First-principles data

[MACE-MPA-0 (machine-learned potential)] ordered In0.4Ga0.6P (space group #44), biaxial ε∥ = -1.6%, (100) plane: energy relative to the unstrained cell = 5.451 meV/atom, mean in-plane stress, positive in tension = -2.360 GPa
[rVV10] Cl10 H6 Pb4 Si4 (space group #2), under uniaxial strain of -3.6% in the [100] direction, other dimensions fixed: energy relative to the unstrained cell = 2.434 meV/atom, uniaxial stress, positive in tension = -0.917 GPa